Relaxed structures from a DFT study of the reaction Si* + GeCl4(g) → [1 Ge in Si's place]* + SiCl4(g) at a top Si atom (originally bonded to 4 O) on amorphous SiO2 with 1.4 free OH per nm²

They can include metastable forms and reference structures, such as a clean host or a free molecule. Learned potentials proposed many of the starting structures, and made any amorphous part.

A slab (GeH8O58Si28), relaxed in r2SCAN+rVV10 with the first 34 atoms held:
95
Lattice="12.0481 0 0 -0.1842 12.0409 0 0 0 30" pbc="T T F"
H 6.495 8.504 6
H 1.397 2.37 6.221
H 5.891 4.253 6.189
H 11.44 11.547 6.235
O 0.269 11.591 6.618
O 0.771 2.226 6.933
O 8.161 3.645 7.092
H 10.633 4.226 7.212
Si 6.606 3.958 7.436
Si 6.571 8.685 7.449
Si 0.771 0.764 7.654
O 7.192 10.182 7.744
H 2.94 4.14 7.884
Si 9.444 3.98 8.027
O 5.941 2.668 8.148
O 7.549 7.546 8.092
O 5.076 8.57 8.086
O 2.237 0.405 8.21
O 6.488 5.182 8.481
O 9.145 0.083 8.704
O 11.695 0.874 8.784
O 9.067 5.368 8.81
O 3.884 10.753 8.875
O 9.703 2.679 8.951
Si 7.654 6.183 8.968
Si 7.948 10.878 9.001
Si 3.326 0.06 9.346
Si 10.2 1.178 9.301
Si 4.285 9.267 9.312
O 8.806 9.659 9.647
O 2.968 8.441 9.835
O 6.863 11.426 10.101
O 5.329 9.28 10.562
O 2.308 11.819 10.685
Si 2.979 4.295 9.357
O 3.063 5.887 9.53
Si 5.34 2.505 9.633
O 4.482 1.143 9.651
O 4.338 3.7 10.005
O 1.747 3.64 10.207
O 6.596 2.63 10.642
O 7.385 6.405 10.551
Si 2.86 7.044 10.61
O 10.457 1.074 10.87
O 1.405 6.817 11.287
Si 9.112 9.521 11.276
O 9.164 3.24 11.546
O 4.096 7.124 11.67
O 10.528 10.157 11.727
Si 7.07 11.617 11.683
Si 7.73 2.512 11.761
Si 1.365 3.327 11.765
O 9.011 7.99 11.784
O 8.114 0.932 11.878
Si 10.455 2.296 11.922
O 11.805 3.16 11.869
Si 7.734 7.003 12.011
Si 5.049 8.421 11.954
O 7.956 10.333 12.084
Si 2.029 0.296 12.162
O 2.085 1.936 12.229
O 6.454 7.873 12.53
O 0.316 11.904 12.499
O 5.789 11.91 12.642
O 1.766 4.637 12.677
Si 1.18 6.175 12.765
O 4.311 9.389 13.006
Si 11.336 10.754 13.012
O 8.051 5.886 13.141
O 7.199 2.973 13.187
O 10.223 1.596 13.339
O 11.694 6.118 13.302
O 2.833 11.647 13.252
O 0.217 9.548 13.57
O 1.904 7.298 13.717
Si 3.614 10.442 14.018
O 10.247 11.328 14.133
Si 9.323 0.524 14.217
Si 6.258 0.066 14.276
O 7.691 11.705 14.321
Si 1.209 8.599 14.446
Si 7.497 2.64 14.751
Si 8.139 5.68 14.772
O 2.483 9.573 14.869
O 4.86 11.157 14.866
O 6.232 1.56 14.978
Ge 11.365 6.364 15.028
O 8.798 1.752 15.225
O 9.641 6.151 15.229
H 6.942 7.509 15.245
O 7.762 4.156 15.297
O 7.034 6.594 15.518
O 0.146 7.875 15.491
O 0.1 5.16 16.013
H 11.586 4.388 16.141

A slab (GeH8O58Si28), relaxed in r2SCAN+rVV10 with the first 34 atoms held:
95
Lattice="12.0481 0 0 -0.1842 12.0409 0 0 0 30" pbc="T T F"
H 6.495 8.504 6
H 1.397 2.37 6.221
H 5.891 4.253 6.189
H 11.44 11.547 6.235
O 0.269 11.591 6.618
O 0.771 2.226 6.933
O 8.161 3.645 7.092
H 10.633 4.226 7.212
Si 6.606 3.958 7.436
Si 6.571 8.685 7.449
Si 0.771 0.764 7.654
O 7.192 10.182 7.744
H 2.94 4.14 7.884
Si 9.444 3.98 8.027
O 5.941 2.668 8.148
O 7.549 7.546 8.092
O 5.076 8.57 8.086
O 2.237 0.405 8.21
O 6.488 5.182 8.481
O 9.145 0.083 8.704
O 11.695 0.874 8.784
O 9.067 5.368 8.81
O 3.884 10.753 8.875
O 9.703 2.679 8.951
Si 7.654 6.183 8.968
Si 7.948 10.878 9.001
Si 3.326 0.06 9.346
Si 10.2 1.178 9.301
Si 4.285 9.267 9.312
O 8.806 9.659 9.647
O 2.968 8.441 9.835
O 6.863 11.426 10.101
O 5.329 9.28 10.562
O 2.308 11.819 10.685
Si 2.978 4.294 9.358
O 3.061 5.886 9.532
Si 5.34 2.504 9.633
O 4.482 1.142 9.651
O 4.337 3.699 10.005
O 1.747 3.641 10.21
O 6.595 2.632 10.642
O 7.386 6.403 10.551
Si 2.861 7.045 10.61
O 10.458 1.073 10.87
O 1.405 6.822 11.287
Si 9.111 9.52 11.276
O 9.163 3.239 11.548
O 4.096 7.123 11.671
O 10.527 10.156 11.729
Si 7.07 11.616 11.683
Si 7.729 2.511 11.762
Si 1.361 3.326 11.767
O 9.012 7.989 11.785
O 8.112 0.932 11.874
Si 10.453 2.294 11.924
O 11.803 3.159 11.869
Si 7.736 7 12.013
Si 5.052 8.42 11.953
O 7.954 10.331 12.083
Si 2.029 0.295 12.162
O 2.084 1.935 12.231
O 6.456 7.871 12.529
O 0.318 11.899 12.501
O 5.79 11.908 12.643
O 1.761 4.639 12.679
Si 1.175 6.176 12.76
O 4.313 9.388 13.006
Si 11.334 10.752 13.014
O 8.053 5.884 13.144
O 7.197 2.971 13.187
O 10.222 1.585 13.336
O 11.687 6.126 13.295
O 2.835 11.646 13.251
O 0.214 9.541 13.568
O 1.901 7.288 13.727
Si 3.618 10.443 14.016
O 10.248 11.322 14.139
Si 9.325 0.521 14.222
Si 6.261 0.066 14.277
O 7.692 11.7 14.322
Si 1.21 8.601 14.445
Si 7.5 2.639 14.751
Si 8.149 5.677 14.775
O 2.486 9.572 14.866
O 4.862 11.155 14.867
O 6.233 1.559 14.98
Ge 11.364 6.361 15.023
O 8.796 1.748 15.224
O 9.649 6.162 15.222
O 7.758 4.157 15.294
H 7.007 7.526 15.301
O 7.049 6.595 15.527
O 0.16 7.876 15.504
O 0.027 5.094 15.985
H 0.858 5.38 16.379
